DFT results

r²SCAN run on Li on Nb's site in amorphous Ni60Nb40, mean over sites (remark: not checked against measurements; a learned potential made the glass; only 2 sites gave a value; sites were chosen for an easy hop of the host's atom) finished: binding energy with an adjacent niobium vacancy, positive when binding is favorable = -0.09 eV, migration barrier into a neighboring Nb vacancy = 0.24 eV
RPBE on r2SCAN geometries run on lithium in place of an niobium atom in amorphous NbN, averaged over sites (remark: not checked against measurements; a learned potential made the glass; only 2 sites gave a value; sites were chosen for an easy hop of the host's atom) finished: binding energy with an adjacent niobium vacancy, positive when binding is favorable = 0.02 eV
RPBE on r2SCAN geometries run on potassium in place of an niobium atom in amorphous NbN, averaged over sites (remark: not checked against measurements; a learned potential made the glass; some hops differ from the host atom's; only 2 sites gave a value; sites were chosen for an easy hop of the host's atom) finished: binding energy with an adjacent niobium vacancy, positive when binding is favorable = 0.61 eV